First-principles data

the first transition state in the aqueous cleavage of the Si-O bond of Si(OSi(OH)3)F2-OSi(OH)3 (a cluster model of SiO2) by HF with H3O⁺ (3 further explicit waters, etchant at 1 mol/L, its parts already together, associative path; at this point: Si-F forms and H transfer) was studied in B3LYP-D4/C-PCM, where its Si(central)–O(leaving) bond length equals 1.616 Å, its absolute value of the imaginary frequency equals 199 1/cm, its silicon–fluorine separation along the forming bond equals 2.241 Å and its ∠(forming bond, bond to LG) equals 83 deg. the second intermediate in the aqueous cleavage of the Si-O bond of Si(OSiH3)2(OH)-OSiH3 (a cluster model of SiO2) by HF with H3PO4 (3 further explicit waters, etchant at 1 mol/L, its parts already together, associative path; at this point: adduct) was studied in B3LYP-D4/C-PCM, where its Si(central)–O(leaving) bond length equals 1.961 Å, its internuclear separation R(Si–F) of the new bond equals 1.680 Å and its angle subtended at the central atom by the added group and the leaving group equals 175 deg.